According to PBEsol, neutral Geᵢ in La₃Pt₄Ge₂ [C2/m] (cell size N_atoms = 27) has a largest displacement of a host atom of 1.363 Å. At the HISS level, the (100) surface of FePd2Ni6 [C2/m] (10.2 Å film) (remark: doubtful: it includes the strain energy of another functional's geometry) shows a surface formation energy of 1.34 J/m². At the GLLB-SC level, Mg₄SeSTe₂ [I4̄] shows a harmonic average of the effective mass of holes over crystal directions of 0.853 m0. At the r²SCAN level, a Fe₂CoPt(100) slab [I4̄m2] (3.6-Å-thick slab) shows a DOS near E_F (about ±0.2 eV) of 0.619 states/eV per atom, a spin polarization near E_F of -46.79 % and a maximum atom-resolved spin moment of 3.202 Bohr magnetons. At the rVV10 level, CaPS₃ [R3̄] shows an elastic constant C13 of 10.13 GPa, an elastic constant C33 of 29.93 GPa, an elastic constant C44 of 8.92 GPa and a ν_H of 0.263. According to PBEsol, neutral Nᵢ in La₅Ag₂Sb [I4/mcm] (relative to the pure elements, supercell of 32 atoms) has an energy of formation of -2.63 eV. According to LDA, a Ta₂WMo₂(010) slab [Fmm2] (9.1-Å-thick slab) has a calculated bandgap energy of 0.00 eV. At the HSE06 level, a BaCa₂Sn(001) slab [Cmcm] (4.5-Å-thick slab) shows a calculated bandgap energy of 0.00 eV. According to PET-OMat-S (machine-learned potential), the (001) surface of Ba2Cu4Zn5 [C2/m] (6.2 Å film) has a surface formation energy of 0.60 J/m². According to HSEsol, neutral Va_Se in Mo₃VS₆Se₂ [P6̄m2] (cell size N_atoms = 36) (remark: doubtful) has a calculated largest eigenvalue gap in the neighborhood of the Fermi level of 0.232 eV, a net spin magnetic moment per cell of 0.500 Bohr magnetons and a maximum atom-resolved spin moment of 0.155 Bohr magnetons. According to r²SCAN+SOC, Ga_B in MgRh₂PtB [P4/mmm] (1 out of 8) has a DOS near E_F (about ±0.4 eV) of 0.623 states/eV per atom. At the PBEsol level, BeZn₂STe₂ [P6₃mc] shows a Debye temperature from elastic wave velocities of 281.3 K. According to HSE12s, AgBF₅ [P4/n] has a DOS near E_F (about ±0.4 eV) of 0.075 states/eV per atom. According to HSE06, Be_Pd in PdSe₂ [Pbca] (1 out of 8) has a calculated gap between the highest occupied and lowest unoccupied levels of 0.000 eV. At the PBEsol level, Fe₂C [Pbcm] shows a DOS near E_F (about ±0.4 eV) of 0.831 states/eV per atom, a spin polarization near E_F of -26.89 % and a maximum atom-resolved spin moment of 2.027 Bohr magnetons. At the PBEsol level, ordered Sn₀.₇₅Ge₀.₂₅Te [P4/mmm] shows a cell volume per atom of 29.6 Å³/atom. According to r²SCAN+SOC, Zn₃S₂Te [Imm2] (remark: doubtful) has a harmonic average of the effective mass of holes over crystal directions of 0.319 m0. At the PBEsol level, Pt_Ag in phi-AgIn₂ (1 out of 8) shows a ΔE_sub of -1.10 eV. According to HSE06, neutral v_Pt (site 1 of 5) in NbPt₁₂Al₃ [P4/mmm] (cell size N_atoms = 32) has a DOS near E_F (about ±0.4 eV) of 0.341 states/eV per atom. At the HSE06 level, P_As in Sn₂As₂Te₅ [P3̄m1] (12.5% P-doped) shows a calculated largest eigenvalue gap in the neighborhood of the Fermi level of 0.254 eV and a calculated gap between the highest occupied and lowest unoccupied levels of 0.254 eV. According to rMS-RPBEl, MgRh₄Zn₂In [P4/mmm] has a DOS near E_F (about ±0.4 eV) of 0.498 states/eV per atom. According to PBEsol, Ba₅SrS₄O₂ [C2/m] has an average electron effective mass of 0.51 m0. At the HSE06 level, a Ti₄Al₃(0001) slab [P6₃/m] (11.2-Å-thick slab) shows a calculated bandgap energy of 0.00 eV. At the PBEsol level, a MgGaAs(001) slab [C2] (15.0-Å-thick slab) (remark: doubtful: the cells may differ in a second way, such as a distortion that only some of them made, so their differences needn't come from the stated change) shows a surface formation energy of 0.37 J/m². According to PBEsol, a monoclinic EuI₂(010) slab (8.1-Å-thick slab) has a maximum atom-resolved spin moment of 6.937 Bohr magnetons. According to HSE06, As_O (site 1 of 5) in BaMgTe₂O₇ [Ama2] (1 out of 28) has a calculated largest eigenvalue gap in the neighborhood of the Fermi level of 1.811 eV, a calculated gap between the highest occupied and lowest unoccupied levels of 1.811 eV, a net spin magnetic moment per cell of 1 Bohr magnetons and a maximum atom-resolved spin moment of 0.492 Bohr magnetons. At the TASK level, neutral v_Sb (site 3 of 3) in Ga₂Al₅As₄Sb₃ [R3m] (cell size N_atoms = 42) (remark: doubtful: the moment doesn't fit the electron count, so bands are partly filled on this k-mesh) shows a net spin magnetic moment per cell of 0.562 Bohr magnetons and a maximum atom-resolved spin moment of 0.057 Bohr magnetons. According to rev-vdW-DF2, the (001) surface of NaAsS2 [C2/c] (5.5 Å film) (remark: doubtful: it includes the strain energy of another functional's geometry) has a surface formation energy of 0.24 J/m². According to r²SCAN, a TaGe(001) slab [P2₁3] (10.2-Å-thick slab) has a surface formation energy of 1.99 J/m². At the PBEsol+DMFT level, Ruddlesden–Popper Ca₃Mn₂O₇ [Cmc2₁] (remark: not the ground state) shows a maximum PM-phase persistent d-shell moment of 2.909 Bohr magnetons and a maximum equal-time d-shell moment of 3.118 Bohr magnetons. According to HISS, Ge_P (site 2 of 4) in a sheet of SiP₂ (1 out of 32) has a valence band maximum below the vacuum level of 6.29 eV. According to optB88-vdW, Ta₃Co [Pm3̄n] has a DOS near E_F (about ±0.4 eV) of 0.793 states/eV per atom.